DFT results

[r2SCAN+rVV10] Ni2In2Sb (P-3m1), on the lattice of Au2In2Sb: density of states N(E) averaged over approximately EF ± 0.2 eV = 0.562 states/eV per atom
[GGA-PBEsol] Na4BaP2 (#166): atomic volume = 24.8 Å³/atom
[GGA-PBEsol] ZrV2Mo3 (Cmmm) (remark: without LO-TO splitting): top zone-centre optical mode = 272 cm⁻¹
[r²SCAN] MgLu3O (#221), biaxial ε∥ = +1%, (111) plane: atomic volume = 20.9 Å³/atom
[r2SCAN+D3(BJ)-ATM] Ga7P2As5 (R3m): ΔEf = -0.46 eV per atom
[r²SCAN] Mg2CdHgSe4 (Pm), +0.5% biaxial strain in the (100) plane (remark: doubtful): average high-frequency dielectric constant = 5.588, n_avg (long-wavelength limit, mean over directions) = 2.364
[SevenNet-0 (machine-learned potential)] KNaZnO2 (#15): wavenumber of the lowest-lying optical phonon at the Brillouin zone centre (negative if imaginary) = 57.03 cm⁻¹
[TASK] BaSrTiSe4 (#11): calculated energy band gap = 2.50 eV
[v2-sregTM] CsLiSeO4 (#216) (remark: doubtful): direction-averaged hole mass mh (harmonic mean) = 2.807 m_e
[PET-OMat-S (machine-learned potential)] CoPtGe (#216): longitudinal acoustic velocity (polycrystalline average) = 4.372 km s⁻¹, isotropic aggregate VS = 1.950 km s⁻¹, θD from the mean sound velocity = 264.5 K
[HSE06] YGaAl2N4 (#25), +3.6% uniaxial strain parallel to [010] (remark: without LO-TO splitting): top zone-centre optical mode = 736 cm⁻¹
[BEEF-vdW] In4Co (#139): density of states N(E) averaged over approximately EF ± 0.2 eV = 0.719 states/eV per atom
[BLYP] Zr8FeNi3 (#89): density of states N(E) averaged over approximately EF ± 0.4 eV = 1.194 states/eV per atom
[GW (G0W0@PBEsol)] GaAl2As2Sb (I-4m2), +2.25% uniaxial strain along [100]: calculated direct band gap = 1.601 eV
[WC] TaTiSi4 (#8) (remark: doubtful: it includes the strain energy of another functional's geometry): ΔEf = -0.18 eV per atom
[GGA-PBEsol] ordered Cd0.25Zn0.75O (#115): wavenumber of the lowest-lying optical phonon at the Brillouin zone centre (negative if imaginary) = 63.27 cm⁻¹
[LDA] RhAl3S6 (#148), +1.6% uniaxial strain parallel to [0001]: atomic volume = 17.1 Å³/atom
[r²SCAN] Au2TiAl (Fm-3m) (remark: without LO-TO splitting): top zone-centre optical mode = 222 cm⁻¹
[r²SCAN] SnPb3C2Ge2 (#25), biaxial ε∥ = +0.8%, (001) plane: density of states N(E) averaged over approximately EF ± 0.2 eV = 0.260 states/eV per atom, strain energy = 0.972 meV atom⁻¹, average in-plane stress (tensile positive) = 0.752 GPa
[r²SCAN] ordered HgS0.75Te0.125Se0.125 (#6): cell length a = 6.985 Å, lattice parameter b = 8.528 Å, unit-cell edge length c = 7.397 Å, theoretical density = 7.550 g/cm^3, mean NN distance = 2.588 Å, conventional-cell β = 90.08 deg
[GGA-PBEsol] 1T-PdTe2, -2.25% [0001] uniaxial strain, lateral dimensions fixed: calculated energy band gap = 0.00 eV [measured: unstrained PdTe2 (C6, P-3m1): band gap = 0 eV (a metal, no gap)]
[GGA-PBEsol] Cs2KAt3 (P-3m1): bulk elastic modulus = 10 GPa
[r²SCAN] ordered Mg0.2Zn0.6Cd0.2Te (#1): ΔEf = -0.65 eV per atom
[HSE06] LaTeF (#187): calculated energy band gap = 1.41 eV